Computed values

Hg₃TeS₂(010) surface (Imm2, #44) by RPBE (remark: relaxed again to a volume 10% larger than its try's) -> ΔE_H (RPBE) 0.20 eV
BiIn₄Se₃ (I4/mmm, #139) by r2SCAN+rVV10 -> atomic volume 26 Å^3/atom
Cu₈Ge (I4/mmm, #139) by r²SCAN -> magnetic moment 0.0 μ_B/atom
ordered Zr₀.₇₅Ti₀.₂₅N (R3̄m, #166) by r2SCAN+rVV10 -> crystal elongation from the Wulff construction 1, equilibrium crystal shape (ECS) flatness 1, Wulff area fraction of the main facet family 98 %, weighted surface energy γ̄ (Wulff shape) 1.799 J/m², formation energy of a 5 nm nanoparticle -1.795 eV per atom, equilibrium morphology sphericity 0.81